Calculated properties

r²SCAN gives Hg4Be2TeSe5 (#8) (-4.5% biaxial strain in (001), no Poisson relaxation) a lowest optical phonon frequency at Γ (imaginary shown as negative) of 20.34 cm⁻¹.
r2SCAN+rVV10 gives Ga2GeSb2Te7 (P-3m1) a lowest optical phonon frequency at Γ (imaginary shown as negative) of -64.74 cm⁻¹.
PBEsol gives CrMoV2 (#216) (biaxially strained by +3% in the (001) plane) a lowest optical phonon frequency at Γ (imaginary shown as negative) of 225.6 cm⁻¹.
PBEsol predicts that Hg2Cd2S3Se (#38) has a lowest optical phonon frequency at Γ (imaginary shown as negative) of 23.31 cm⁻¹, an orientation-averaged phonon thermal conductivity at room temperature of 1.805 W/m·K and an average lattice thermal conductivity of the isotopically pure crystal at room temperature of 1.821 W/m·K.